{"compound": "AgCrSe2", "space_group": "R3m", "system": "Rb substituting for Ag, 1 in 7", "method": "PBEsol", "substitution energy [eV]": -1.13}
{"compound": "ZnHgSSe", "space_group": "Pmm2", "system": "substitutional indium on the mercury site, 1 out of 8", "method": "r2SCAN", "substitution energy [eV]": -0.31}
{"compound": "HfSSe", "system": "Cl substituting for Se (site 1 of 3) in a sheet, 1 in 9", "method": "LDA", "substitution energy [eV]": -1.03}
{"compound": "ScNi₂", "space_group": "Fd-3m", "system": "substitutional tantalum on the scandium site, 1 out of 8", "method": "PBEsol", "substitution energy [eV]": 1.11}
{"compound": "RuPd₂NiGe₂", "space_group": "P-4m2", "system": "substitutional iron on the ruthenium site, 1 out of 4", "method": "r2SCAN", "remark": "doubtful: it includes the strain energy of another functional's geometry", "substitution energy [eV]": -0.13}
{"compound": "Li₅GaN₂Te", "space_group": "P4/mmm", "system": "substitutional arsenic on the tellurium site, 1 out of 4", "method": "PBEsol", "substitution energy [eV]": 1.11}
{"compound": "MoGeSi", "space_group": "I4mm", "system": "substitutional rhenium on the molybdenum site, 1 out of 9", "method": "PBEsol", "substitution energy [eV]": 0.72}
{"compound": "Sn3PtSe8", "space_group": "P2/m", "system": "Ga substituting for Sn (site 3 of 3), 1 in 6", "method": "PBE+D3(BJ)", "substitution energy [eV]": 0.20}
{"compound": "HgZn₂S₃", "space_group": "P6₃mc", "system": "substitutional indium on the mercury site, 1 out of 6", "method": "PW91", "substitution energy [eV]": 0.15}
{"compound": "ordered Ge₀.₁₂₅Si₀.₈₇₅", "space_group": "Amm2", "system": "substitutional bismuth on the germanium site, 1 out of 4", "method": "SevenNet-l3i5 (machine-learned potential)", "substitution energy [eV]": 1.73}
{"compound": "ordered Sc₀.₅Al₀.₅N", "space_group": "P-3m1", "system": "substitutional titanium on the scandium site (site 1 of 2), 1 out of 12", "method": "PET-OMat-S (machine-learned potential)", "substitution energy [eV]": 0.22}
{"compound": "Cd₂HgZnSe₄", "space_group": "P1", "system": "substitutional copper on the mercury site, 1 out of 4", "method": "PET-OMat-S (machine-learned potential)", "substitution energy [eV]": 0.40}
{"compound": "α-lithium aluminate", "space_group": "R-3m", "system": "substitutional fluorine on the oxygen site, biaxial ε_∥ = -0.75% in (0001) ({111} in cubic indices), 1/14 substitution", "method": "PBEsol", "substitution energy [eV]": 3.88}
{"compound": "ordered SnS₁.₂₅Se₀.₇₅", "space_group": "Pm", "system": "substitutional iodine on the selenium site (site 3 of 3), 1 out of 6", "method": "SevenNet-l3i5+D3(BJ) (machine-learned potential)", "substitution energy [eV]": -0.47}
{"compound": "wurtzite aluminum phosphide", "system": "substitutional germanium on the phosphorus site, 1 out of 18", "method": "PBE", "remark": "doubtful", "substitution energy [eV]": 2.45}
{"compound": "zinc chromite", "space_group": "I4₁/amd", "system": "substitutional nitrogen on the oxygen site, 1 out of 16", "method": "PBE", "substitution energy [eV]": 3.29}
{"compound": "rock salt lithium hydride", "system": "substitutional gallium on the lithium site, 1 out of 27", "method": "r2SCAN", "substitution energy [eV]": 3.54}
{"compound": "Ge₃Si₃P₄As₂", "system": "substitutional tin on the arsenic site (next to 2 Ge and 1 Si) in a sheet, 1 out of 6", "method": "PBEsol", "remark": "doubtful", "substitution energy [eV]": 1.08}
{"compound": "ordered Ga₀.₅Al₀.₅N", "space_group": "P3m1", "system": "substitutional phosphorus on the nitrogen site (next to 3 Al and 1 Ga), 1 out of 18", "method": "PBE", "remark": "doubtful: it includes the strain energy of another functional's geometry", "substitution energy [eV]": 2.64}
{"compound": "Ba₂Pd₇Hg₃O₁₄", "space_group": "C2/m", "system": "substitutional tin on the palladium site (site 4 of 4), 1 out of 7", "method": "r2SCAN", "remark": "doubtful: it includes the strain energy of another functional's geometry", "substitution energy [eV]": -0.94}
{"compound": "MgZn₄SSe₄", "space_group": "Cm", "system": "substitutional arsenic on the selenium site (site 3 of 4), 1 out of 12", "method": "SevenNet-0 (machine-learned potential)", "substitution energy [eV]": 1.92}
{"compound": "NbSnS₄", "space_group": "P-3m1", "system": "substitutional gallium on the tin site, 1 out of 4", "method": "MACE-MPA-0 (machine-learned potential)", "remark": "doubtful: it includes the strain energy of another functional's geometry", "substitution energy [eV]": -0.02}
{"compound": "CoNi₃Al₄", "space_group": "P4/mmm", "system": "substitutional manganese on the cobalt site, 1 out of 4", "method": "PBEsol", "substitution energy [eV]": 0.82}
{"compound": "Sb2S3", "space_group": "C2/m", "system": "Mg substituting for Sb (3-fold site), 1 in 12", "method": "LDA", "remark": "doubtful: it includes the strain energy of another functional's geometry", "substitution energy [eV]": -1.51}
{"compound": "ordered GaTe₀.₂₅Se₀.₇₅", "space_group": "P3m1", "system": "substitutional bromine on the tellurium site, 1 out of 4", "method": "PBE+D3(BJ)", "substitution energy [eV]": -0.04}
{"compound": "ordered In₀.₂₅Ga₀.₇₅P", "space_group": "R3m", "system": "substitutional selenium on the phosphorus site (site 2 of 4), 1 out of 16", "method": "PBE", "substitution energy [eV]": 0.44}
{"compound": "NbMo3C2N2", "space_group": "P3m1", "system": "P substituting for C (next to 6 Mo), 1 in 8", "method": "PBE", "substitution energy [eV]": 0.32}
{"compound": "V₃B₂", "space_group": "P4/mbm", "system": "substitutional titanium on the vanadium site (6-fold site), 1 out of 18", "method": "PBEsol", "substitution energy [eV]": 0.28}
{"compound": "ordered Ge₀.₂₅Sn₀.₇₅O₂", "space_group": "Immm", "system": "substitutional phosphorus on the oxygen site (site 3 of 3), 1 out of 16", "method": "r2SCAN", "substitution energy [eV]": 6.35}
{"compound": "K₂TaSbO₆", "space_group": "Fm-3m", "system": "substitutional chlorine on the oxygen site, 1 out of 24", "method": "PBEsol", "substitution energy [eV]": 4.67}
{"compound": "vysotskite (palladium sulfide)", "space_group": "P4₂/m", "system": "substitutional arsenic on the sulfur site, 1 out of 16", "method": "PBEsol", "substitution energy [eV]": 1.13}
{"compound": "ordered Ge₀.₃₇₅Si₀.₆₂₅", "space_group": "P1", "system": "substitutional boron on the silicon site (site 5 of 5), 1 out of 20", "method": "PET-OMAD-S (machine-learned potential)", "substitution energy [eV]": 0.27}